Simulation summary

Q: What does r2SCAN+rVV10 give for PtSbTe (Pmn2_1, orthorhombic)?
A: The average imaginary part of the interband relative permittivity (800–2500 nm) is 21.

Task: estimate the DFT (r2SCAN) result for CaMnAs2 (calcium manganese arsenide) (P4/nmm, tetragonal).
Answer: average imaginary part of the interband relative permittivity (800–2500 nm) 7.0

Task: estimate the DFT (r2SCAN) result for Y3Pd8Cu (R3m).
Answer: average imaginary part of the interband relative permittivity (800–2500 nm) 45

Q: What does DFT (r2SCAN) give for Pd5TlTe (palladium thallium telluride) (P4/mmm, tetragonal)?
A: The average imaginary part of the interband relative permittivity (800–2500 nm) is 41.

Task: estimate the DFT (r2SCAN) result for intermetallic La2AgGa3 (Fmmm, orthorhombic).
Answer: average imaginary part of the interband relative permittivity (800–2500 nm) 29

Q: What does DFT (r2SCAN) give for intermetallic Sc3Au2In (P-3m1, trigonal)?
A: The average imaginary part of the interband relative permittivity (800–2500 nm) is 32.

Task: estimate the DFT (r2SCAN) result for intermetallic Mg3RuPd2Ga3 (P-62m, hexagonal).
Answer: average imaginary part of the interband relative permittivity (800–2500 nm) 58

Task: estimate the DFT (r2SCAN) result for Y3Zn9Si2 (yttrium zinc silicide) (Immm, orthorhombic).
Answer: average imaginary part of the interband relative permittivity (800–2500 nm) 41

Q: What does DFT (r2SCAN) give for intermetallic MgPdPt4 (P2_1/m, monoclinic)?
A: The average imaginary part of the interband relative permittivity (800–2500 nm) is 62.

Task: estimate the DFT (r2SCAN) result for intermetallic MgAu3Zn2 (Cmmm, orthorhombic).
Answer: average imaginary part of the interband relative permittivity (800–2500 nm) 32

Q: What does DFT (r2SCAN) give for intermetallic BaYSn2 (P4/mmm, tetragonal)?
A: The average imaginary part of the interband relative permittivity (800–2500 nm) is 20.

Q: What does DFT (r2SCAN) give for ScZr2Al6 (P6/mmm)?
A: The average imaginary part of the interband relative permittivity (800–2500 nm) is 23.

Task: estimate the DFT (r2SCAN) result for BaRh2SnGe (barium rhodium tin germanide) (I4mm, tetragonal).
Answer: average imaginary part of the interband relative permittivity (800–2500 nm) 23

Q: What does DFT (r2SCAN) give for Sc6SiSe2S3 (C2/m, monoclinic)?
A: The average imaginary part of the interband relative permittivity (800–2500 nm) is 15.

Task: estimate the DFT (r2SCAN) result for Lu2ReC2 (Pnma).
Answer: average imaginary part of the interband relative permittivity (800–2500 nm) 17

Q: What does DFT (r2SCAN) give for SmPtP (samarium platinum phosphide) (P-6m2, hexagonal)?
A: The average imaginary part of the interband relative permittivity (800–2500 nm) is 14.

Q: What does DFT (r2SCAN) give for intermetallic La6YAl (P4/mmm, tetragonal)?
A: The average imaginary part of the interband relative permittivity (800–2500 nm) is 62.

Task: estimate the DFT (r2SCAN) result for La2PdCu3Ge4 (lanthanum palladium copper germanide) (P-4m2, tetragonal).
Answer: average imaginary part of the interband relative permittivity (800–2500 nm) 32

Task: estimate the DFT (r2SCAN) result for Y6SnS5 (C2/m).
Answer: average imaginary part of the interband relative permittivity (800–2500 nm) 15

Task: estimate the DFT (r2SCAN) result for La3IrGa3Si2 (lanthanum iridium gallium silicide) (P-62m, hexagonal).
Answer: average imaginary part of the interband relative permittivity (800–2500 nm) 18

Task: estimate the r2SCAN+rVV10 result for intermetallic YBi (P6_3/mmc, hexagonal).
Answer: average imaginary part of the interband relative permittivity (800–2500 nm) 12

Task: estimate the DFT (r2SCAN) result for ScPt3 (P63/mmc).
Answer: average imaginary part of the interband relative permittivity (800–2500 nm) 36

Q: What does DFT (r2SCAN) give for intermetallic Dy3Ir3Ga8 (Immm, orthorhombic)?
A: The average imaginary part of the interband relative permittivity (800–2500 nm) is 31.

Task: estimate the r2SCAN+rVV10 result for IrTeSe4 (C2/m).
Answer: average imaginary part of the interband relative permittivity (800–2500 nm) 17

Task: estimate the DFT (r2SCAN) result for Ni2Al2Si (nickel aluminum silicide) (Pmmn, orthorhombic).
Answer: average imaginary part of the interband relative permittivity (800–2500 nm) 19

Task: estimate the DFT (r2SCAN) result for V4Si2C (Pbam, orthorhombic).
Answer: average imaginary part of the interband relative permittivity (800–2500 nm) 34

Task: estimate the DFT (r2SCAN) result for intermetallic MoPd12Zn3 (P4/mmm, tetragonal).
Answer: average imaginary part of the interband relative permittivity (800–2500 nm) 65

Task: estimate the DFT (r2SCAN) result for Sc2Rh5Si (scandium rhodium silicide) (Pbam, orthorhombic).
Answer: average imaginary part of the interband relative permittivity (800–2500 nm) 40

Q: What does DFT (r2SCAN) give for intermetallic Ti2CoPd (P4/mmm, tetragonal)?
A: The average imaginary part of the interband relative permittivity (800–2500 nm) is 35.

Q: What does DFT (r2SCAN) give for La6InAl (P4/mmm)?
A: The average imaginary part of the interband relative permittivity (800–2500 nm) is 43.

Q: What does DFT (r2SCAN) give for LaIr2GaSi (lanthanum iridium gallium silicide) (P4/nmm, tetragonal)?
A: The average imaginary part of the interband relative permittivity (800–2500 nm) is 23.

Task: estimate the DFT (r2SCAN) result for intermetallic ScCu2 (I4/mmm, tetragonal).
Answer: average imaginary part of the interband relative permittivity (800–2500 nm) 15